First-principles data

Crystal & System & Functional & Remark & Site-averaged aa component of the Nb Born effective charge tensor [e] & Site-averaged b-axis Born effective charge of niobium [e] & Born effective charge along c averaged over all Nb ions [e] & Site-averaged aa component of the Zr Born effective charge tensor [e] & Site-averaged b-axis Born effective charge of zirconium [e] & Born effective charge along c averaged over all Zr ions [e] \\
\hline
perovskite-phase BaZrO$_{3}$ with 1 magnesium and 2 niobium co-substituted for zirconium in every 8 formula units & minimum-energy configuration among those sampled, fully optimized, P4/m symmetry, a ≤ b ≤ c in pseudocubic notation & PBEsol on r2SCAN+rVV10 geometries & not checked against measurements; its symmetry isn't settled & 7.33 & 6.68 & 6.68 & 6.15 & 6.26 & 6.26 \\